DFT results

r2SCAN+rVV10 shifted to the HSE06 gap predicts that trigonal CaCl6KRh (P-31c) has a refractive index at 589 nm (across c) of 1.83 and a refractive index at 589 nm (along c) of 1.81.
r2SCAN+rVV10 shifted to the HSE06 gap predicts that monoclinic C12H20N6O8S2Zn (C2/m) has a refractive index at long wavelengths of 1.80, an electronic permittivity of 3.23, a refractive index at 589 nm of 1.88, a birefringence at long wavelengths of 0.608, a birefringence at 589 nm of 0.752 and an onset of direct absorption at 1 per μm of 3.04 eV.
r2SCAN meta-GGA predicts that PaPdSi (P3m1) has a unscreened plasma energy of free electrons of 2.70 eV, a least unscreened plasma energy over polarisations of 2.03 eV, a lowest plasmon of 7.90 eV, a plasmonic quality −ε1/ε2 at 633 nm of 0.05, a sunlight absorbed by an opaque piece of 45 % and a daylight through a 10 nm film of 25 %.
r2SCAN meta-GGA predicts that tetragonal AuGa4Ir3Sr2 (P-4m2) has a permittivity at 633 nm (ε1) of -5.0 and a permittivity at 633 nm (ε2) of 17.